Simulation summary

compound; symmetry; theory; ionisation energy [eV]
CuScTiSe2S2 (110) surface; P4_122; DFT (r2SCAN); 5.57